LuNi4Sn (space group F-43m), (100) surface; RPBE (remark: on (100), next to Lu and Ni); dissociative adsorption barrier of gas-phase CO (RPBE): 0.39 eV; DFT-RPBE CO dissociation barrier relative to the adsorbed molecule: 1.95 eV; RPBE energy of the CO dissociation transition state relative to the gas-phase molecule and clean surface: 0.39 eV; dissociative chemisorption energy of CO with fragments on neighbouring sites at the RPBE level: -0.67 eV